ZB InP, interstitial Sn, lowest-energy structure on the migration pathway | PBEsol (remark: a rival form or path lies close; the same calculation in r2SCAN missed its lab check) | elastic dipole P at charge +2, Fermi level at the valence band maximum, with Pij = P δij (positive for expansion of the host) 14.8 eV
Hf(NH3)Cl4* → Hf(HCl)(NH2)Cl3* on Hf/N-terminated HfN(100) | harmonic transition-state theory on optB88-vdW//rev-vdW-DF2 (remark: the same calculation in rev-vdW-DF2 missed its lab check on barriers; the program warned about an electronic state) | log10 of the forward rate constant in s⁻¹ at 200 °C -3.6 | log10 of the forward rate constant in s⁻¹ at 300 °C -0.8 | log10 of the forward rate constant in s⁻¹ at 400 °C 1.2 | log10 of the reverse rate constant in s⁻¹ at 300 °C 11.4
antipolar orthorhombic (Pbca) ZrO2 with Sr on 9.38% of the cation sites and compensating vacancies on 4.69% of the O sites, stress-free, one quasi-random Zr29Sr3O61 cell | LDA (remark: not checked against measurements) | theoretical bandgap (counting any defect levels) 3.69 eV
InGaZnO4 (amorphous, low density, 4.75 g/cm³), O atom (bonded to 2 In and 1 Zn; 3.63 Å from the defect) at an O vacancy holding two H (charge +2; as one H on metal and a hydroxyl; the missing O was bonded to 1 In and 3 Zn; nearest metals Zn at 1.9 Å, In at 1.9 Å, Zn at 2.0 Å, Zn at 3.1 Å and Zn at 3.2 Å) | r²SCAN (remark: not checked against measurements; a learned potential made the glass; without the cell's charged background, about 0.2 eV higher per unit of positive charge; with the core hole its sign may differ) | initial-state chemical shift of the O 1s binding energy from its mean in the defect-free film -0.20 eV | initial-state O 1s core-level shift (CLS) from the same atom's binding energy in the pristine structure 0.40 eV
cubic LiIrGa2 in Fm-3m, cubic, (001) single crystal, transport along [110], fully diffuse surface scattering (p = 0) | r2SCAN + a Boltzmann size-effect model (remark: not checked against measurements; its bulk resistivity comes from a calculation that missed its lab check) | electrical resistivity as a 5 nm thin film at 295 K 27.0 μΩ cm | electrical resistivity as a 10 nm thin film at 295 K 22.2 μΩ cm | electrical resistivity as a 20 nm thin film at 295 K 19.7 μΩ cm
gaseous Si(NEt2), name: (diethylamido)silicon | ωB97M-V//ωB97X-D3(BJ) (remark: a ground state's spin is unsure; more diffuse functions might bind the anion more) | Si 3p character of the excess-electron orbital in the relaxed anion 81 % | N 2p character of the excess-electron orbital in the relaxed anion 11 % | proportion of the additional electron's orbital in the relaxed negative ion not described by the free atoms' occupied shells 6 % | r_rms (added-electron orbital, anion at its optimized geometry) 2.5 angstrom
cubic Mo3Al in Pm-3n, cubic, free-standing 0.19 nm thick (100) film, 1 atomic layer, both faces Al/Mo-terminated, 300 K, current along the more conductive in-plane <100> axis | PBEsol on rescaled r2SCAN geometries (remark: not checked against measurements; functionals differ widely on its moments; very sensitive to the Fermi level) | width-normalized ballistic conductance at ΔEF = -0.2 eV 3.49 G₀/nm | width-normalized ballistic conductance at ΔEF = -0.1 eV 3.48 G₀/nm | width-normalized ballistic conductance at ΔEF = +0.1 eV 5.69 G₀/nm | width-normalized ballistic conductance at ΔEF = +0.2 eV 5.59 G₀/nm
bare Mo(110) surface, reaction Ru(dmbd)(CO)3 → Ru(dmbd)(CO)2* + CO* (Ru(dmbd)(CO)3 = tricarbonyl(2,3-dimethylbutadiene)ruthenium), 1.12 nm² periodic slab model | rev-vdW-DF2//r2SCAN+rVV10 (remark: not checked against measurements) | ΔE, separated reactants → adsorbed products, annealed surface -5.06 eV
cubic HfMo2 in Fd-3m, cubic | PBEsol + Boltzmann transport (remark: the same calculation in r2SCAN missed its lab check) | electron-phonon resistivity ρe-ph at T = 295 K 11.8 μΩ cm | electron-phonon resistivity ρe-ph at T = 373 K 15.3 μΩ cm | electron-phonon resistivity ρe-ph at T = 673 K 28.6 μΩ cm
wurtzite GaN alloyed with Zn at 2.08% of the metal sites and O at 2.08% of the non-metal sites, 0 GPa, one Ga47ZnN47O quasirandom supercell, lowest of the unconstrained ferroelectric switching paths found, 48 formula units | PBEsol (remark: not checked against measurements) | polarisation switching barrier 112.1 meV per formula unit
hydroxylated monoclinic ZrO2(-111), with 4.5 bridging OH per nm², reaction Ru(tmm)(CO)3 → Ru(tmm)(CO)2* + CO (Ru(tmm)(CO)3 = tricarbonyl(trimethylenemethane)ruthenium) at a full inhibitor layer of butylphosphonic acid (bound by BuPO3H2 + OH* → PC4H10O3* + H2O; 4.5 per nm²), 1.33 nm² cell | rev-vdW-DF2//r2SCAN+rVV10 (remark: not checked against measurements; a surface atom is drawn up, over an unknown barrier; from a constrained structure, not a true saddle; the reference layer relaxed to a lower form) | apparent barrier (transition state vs. separated reactants) 8.31 eV | ETS − EIS, with the adsorbed state as initial state (IS) 8.82 eV | inhibitor-induced shift in transition-state energy (inhibited minus uninhibited surface, each at its best site) 7.39 eV
zinc-blende SiGe in F-43m, P on Si's site next to a vacancy of Si, an ordered alloy, charge 0, spin 1/2, about C1 symmetry, nucleus: Si with 4 Ge at 2.40 to 2.49 Å, 5.81 Å from the atom with the most spin | HSE06 (remark: the ground state is unsure; the isotropic part lacks core polarization) | isotropic hyperfine constant a(²⁹Si) -31.2 MHz | A_dip(²⁹Si) (A∥ = A_iso + 2A_dip) -4.98 MHz
diamond cubic Si in Fd-3m, cubic, Sc on a lattice site, net spin moment: 1 μB for charge 0, 0 μB for charge -1 | HSE06 (remark: such energies were too low in their lab check) | vertical PL energy, conduction band electron captured by the defect at q = 0 0.56 eV | E_opt (vertical), hole photoionization to the valence band from charge 0 0.57 eV
atomic Al adsorbed on Al/Sc-terminated Al3Sc(111) precovered with 9.5 C per nm², periodic surface cell of 1.16 square nanometres | r2SCAN+rVV10//rev-vdW-DF2 (remark: the same calculation in rev-vdW-DF2 missed its lab check on clean surfaces; the surface itself rearranges; the layer rearranges into a lower form than its reference; may include a further rebuilding of the surface) | E_form relative to bulk Al 0.19 eV | shift in adsorption energy vs. the clean surface (positive if weaker) 0.15 eV
amorphous In-Zn oxide (In:Zn = 1:5), Zn atom (neighbours O at 1.86, 1.90 and 1.95 Å; nearest metal Zn at 2.68 Å; 2.42 Å from the defect) at an O vacancy (charge +1; the missing O was bonded to 1 In and 3 Zn; nearest metals Zn at 2.0 Å, In at 2.0 Å, Zn at 2.3 Å, Zn at 2.4 Å and Zn at 3.6 Å) | HSE06 on r2SCAN geometries (remark: a learned potential made the glass; this form is never the stable one in HSE06) | Ns↑ − Ns↓ in the atom's PAW sphere 0.003 electrons | p-orbital spin population in the atom's PAW sphere 0.010 electrons | local d spin magnetization in the PAW sphere 0.006 electrons
amorphous In-Ga-Zn oxide (In:Ga:Zn = 5:1:3), In atom (bonded to 5 O; 3.29 Å from the defect) at an O vacancy holding one H (charge -1; as H on metal; the missing O was bonded to 2 In, 1 Ga and 1 Zn; nearest metals In at 1.8 Å, In at 1.9 Å, In at 2.7 Å, In at 3.3 Å and Ga at 3.6 Å) | r²SCAN (remark: not checked against measurements; a learned potential made the glass; it may ionize in a larger cell; metals trap two of the electrons, and in HSE06 such forms are almost never as stable as charge +1; without the cell's charged background, about 0.2 eV higher per unit of positive charge; with the core hole its sign may differ) | initial-state chemical shift of the In 1s binding energy from its mean in the defect-free film 0.30 eV | initial-state In 1s core-level shift (CLS) from the same atom's binding energy in the pristine structure -0.11 eV
the reaction TiHF* → TiH* + F* on N/Ti-terminated TiN(100) | harmonic transition-state theory on optB88-vdW//rev-vdW-DF2 (remark: the same calculation in rev-vdW-DF2 missed its lab check on barriers) | log10 of the forward rate constant in s⁻¹ at 200 °C -4.9 | log10 of the forward rate constant in s⁻¹ at 300 °C -1.8 | log10 of the forward rate constant in s⁻¹ at 400 °C 0.3 | log10(k_rev/s⁻¹) at 300 °C, per site at unit coverages 10.6
gas-phase reaction C6H5NH2 + cyclo[CH2SiH2CH2SiH2] → C6H5NHSiH2CH2SiH2CH3, second reactant: a molecular model of a carbosilane ring of two Si; surface modeled: a low-k organosilicate | PW6B95-D3(BJ)//ωB97X-D3(BJ) (remark: not checked against measurements) | ΔH of reaction at 298 K -135.2 kJ mol⁻¹
amorphous Al2O3 surface with an OH density of 7.2 nm⁻², reaction [C4H9O3P]H* + MoCl5 → [C4H9O3P]MoCl4* + HCl at a full inhibitor layer of butylphosphonic acid (bound by BuPO3H2 + OH* → PC4H10O3* + H2O; 5.4 per nm²), less one molecule per cell,, 1.11 nm² periodic slab model | r2SCAN+rVV10 (remark: not checked against measurements; a chelated product may be lower; one patch of a glass that a learned potential made; the reference layer relaxed to a lower form; the slab has a lower form) | ΔEr for non-interacting reactants going to non-interacting products -0.61 eV
fluorosilicate glass (SiOF) with 7% F (modelled as Si36F8O68), one Ne atom, at one cell's bottleneck, in a ring of 7 Si and 7 O atoms, centred 2.04 Å from the nearest atom of the undisturbed glass, closest contact Ne to O 2.49 Å, at the transition state | r2SCAN+rVV10 (remark: the glass is a bond-switching model) | QTAIM charge of Ne -0.02 e | max. glass-atom displacement 0.46 angstrom | distortion energy of the glass matrix 0.15 eV
Ir on Mo's site in free-standing monolayer 2H-MoSe2 | r2SCAN+rVV10 (remark: such values missed their lab check) | E(2+/+) - E_VBM -0.32 eV | E_CBM - E(2+/+) 1.89 eV | defect level ε(+2/+1) with respect to the vacuum level -5.90 eV | E(+/0) - E_VBM 0.59 eV | E_CBM - E(+/0) 0.98 eV | defect level ε(+1/0) with respect to the vacuum level -4.99 eV
dissociative attachment process e + SbFCl2 → F + SbCl2⁻ in the gas phase | r2SCAN-D4//ωB97X-D3(BJ) (remark: not checked against measurements; a ground state's spin is unsure) | thermochemical onset at 0 K 2.90 eV
bare W(110) surface, bis(cyclopentadienyl)dihydridomolybdenum adsorbed on a full inhibitor layer of bis(dimethylamino)dimethylsilane (bound by SiMe2(NMe2)2 → SiC4H12N* + C2H6N*; 1.3 per nm²), less one molecule per cell,, lateral cell area 1.48 nm², under 10 Pa of gas | transition-state theory on optB88-vdW//r2SCAN+rVV10 (remark: not checked against measurements; with estimated vibrations) | log10 of the equilibrium fractional coverage by the intact molecule at 250 °C, ignoring reactions 0.0
amorphous InZnO_x (In/Zn = 1/1), Zn atom (bonded to 3 O; to 4 O without the defect; 1.75 Å from the defect) at an O vacancy (charge 0; the missing O was bonded to 2 In and 1 Zn; nearest metals In at 1.7 Å, Zn at 1.7 Å, In at 1.8 Å, Zn at 3.4 Å and Zn at 3.5 Å) | LAK on r2SCAN geometries (remark: such values missed their lab check; a learned potential made the glass) | C_Q(⁶⁷Zn) 31.4 MHz
amorphous In-Ga oxide (In:Ga = 1:5), Ga atom (bonded to 5 O; to 4 O without the defect; 3.32 Å from the defect) at an O vacancy holding one H (charge +1; as H on metal; the missing O was bonded to 3 Ga; nearest metals Ga at 2.0 Å, Ga at 2.2 Å, Ga at 2.7 Å, Ga at 3.0 Å and Ga at 3.3 Å) | r²SCAN (remark: such values missed their lab check; a learned potential made the glass; includes a lasting rearrangement of the glass) | gallium-71 quadrupolar coupling C_Q 13.4 MHz | EFG asymmetry parameter η 0.85
4H-SiC in P63mc, hexagonal, Te incorporated on the C sublattice, 4H, C(k) site, q = +2 | r²SCAN | interatomic separation r(Te-Si) for the 3 Si atoms closest to Te 2.34 angstrom | spring constant along the Te–Si axis for each of the 3 nearest Si atoms 14.8 eV/Å² | interatomic distance r(Te–Si) to the 4th closest Si atom 2.38 angstrom | bond-stretching force constant k between Te and its 4th closest Si atom 11.9 eV/Å²
dissociative electron ionisation of an isolated MoCl(NH2) molecule into Mo(NH2)⁺, atomic chlorine and 2 outgoing electrons | CCSD(T)//ωB97X-D3(BJ) (remark: not checked against measurements) | thermochemical onset at 0 K 11.18 eV
α-quartz SiO2, complex formed by C incorporated on the O sublattice and Ge incorporated on the Si sublattice, charge -1, C1 symmetry, local vibrational mode: the only one, an asymmetric Si-C-Ge stretch, in a phonon gap | PBEsol at r2SCAN's lattice (remark: its lab check passed, but had no case like this) | harmonic frequency 988 1/cm
the gas-phase dissociative electron attachment e⁻ + GeHF → GeF⁻ + H | r2SCAN-D4//ωB97X-D3(BJ) (remark: not checked against measurements) | thermochemical onset at 0 K 1.63 eV
[Ga(C10H12N2O8)]⁻ dissolved in water, distorted octahedral, singlet, ligand bound by 2 amine N and 4 carboxyl O; ligand, in any protonation state: ethylenediaminetetraacetate | B3LYP-D4/C-PCM with no outer waters | maximum harmonic vibrational wavenumber 3145 1/cm
reaction Co(iPr-amd)2* + O* → Co(CH3CH(CH2)NC(CH3)NCH(CH3)CH3)(iPr-amd)* + OH* on Co(0001), iPr-amd: N,N'-diisopropylacetamidinate | optB88-vdW//rev-vdW-DF2 (remark: the same calculation in rev-vdW-DF2 missed its lab check; the barrier may be far too high, as the path may not begin at the reactant's lowest pose) | activation energy relative to the separately adsorbed reactants 1.95 eV
C14 Laves phase ZrRu2, r²SCAN geometry | PBEsol + Boltzmann transport with a constant mean free path (remark: the same calculation in r2SCAN missed its lab check; the mean Hall coefficient's sign depends on the scattering that is assumed) | ordinary low-field Hall coefficient RH for B ∥ a at 295 K (negative for electrons) 1.45 ×10⁻¹⁰ m³/C | initial slope dρ_H/dB of the ordinary Hall resistivity at 295 K for B ∥ c (negative if electron-like) -1.26 ×10⁻¹⁰ m³/C | ordinary RH at 295 K (low-field limit, directional average, negative if electron-like) 0.548 ×10⁻¹⁰ m³/C